Computed values

Task: estimate the HSE result for Al on C's site next to N on C's site in C in Fd-3m (charge +1, spin 1/2, about Cs symmetry, nucleus: C with 4 C at 1.50 to 1.56 Å, 1.5 Å from the atom with the most spin, mean of 2 alike) (remark: probably depends on the cell's size).
Answer: A(¹³C) principal value (smallest in magnitude) -2.02 MHz, intermediate-magnitude principal value of the ¹³C hyperfine tensor -8.14 MHz, ¹³C hyperfine tensor eigenvalue with the largest absolute value -8.68 MHz and core contribution to A_iso(¹³C) -1.32 MHz

Q: What does HSE give for an interstitial Pt atom in 4H-SiC in P6₃mc, No. 186 (4H polytype, charge +1, spin 1/2, about C1 symmetry, nucleus: C with 4 Si at 1.80 to 1.90 Å, 2.84 Å from the atom with the most spin)?
A: The A(¹³C) principal value (smallest in magnitude) is 16.8 MHz, the intermediate-magnitude principal value of the ¹³C hyperfine tensor is 17.1 MHz, the ¹³C hyperfine tensor eigenvalue with the largest absolute value is 32.1 MHz and the core contribution to A_iso(¹³C) is -4.94 MHz.

Q: What does HSE give for C on O's site next to Li on Ga's site in β-Ga2O3 in C2/m (charge +1, spin 1/2, on the Ga site with 6 O at a mean 2.00 Å and the O site with 4 Ga at a mean 2.01 Å, about Cs symmetry, nucleus: C with 2 O at 1.39 Å, 1 Ga at 2.01 Å and 1 Li at 2.11 Å, part of the defect and with the most spin) (remark: this charge is never the stable one)?
A: The A(¹³C) principal value (smallest in magnitude) is 83.2 MHz, the intermediate-magnitude principal value of the ¹³C hyperfine tensor is 84.0 MHz, the ¹³C hyperfine tensor eigenvalue with the largest absolute value is 291 MHz and the core contribution to A_iso(¹³C) is -79.0 MHz.